Formula  Space group  Functional  Result
SrSi7P10  P1  r2SCAN  electronic permittivity by r2SCAN 10.17
Ag3HfTe4  P-43m  r²SCAN+rVV10  mass that the first step takes up as O2 1.6 %
MgPd8Sn2  Immm  PBEsol+DMFT at 600 K with a fixed double counting, paramagnetic  paramagnet's gap by DMFT 0.0 eV; mass enhancement by DMFT 1.02; electronic heat capacity coefficient γ by DMFT, per formula unit 7.5 mJ/(mol K²); largest instantaneous local moment along one axis by DMFT 0.63 μB; paramagnet's largest lasting local moment along one axis by DMFT 0.01 μB
Li3TeSe3Cl  R3m  AFQMC on cohesion (against r²SCAN+rVV10)  correction by AFQMC to the cohesive energy -0.03 eV per atom